Crystal & Space group & Functional & Result \\
\hline
stannite CuZn2GaSe4 & - & DFT (r2SCAN) & mass density 5.41 g/cm³; cohesive energy of the solid 3.18 eV/atom \\
anatase-type SnO2 & I41/amd & hybrid DFT (HSE06) & net magnetic moment μ 0.00 μ_B/atom \\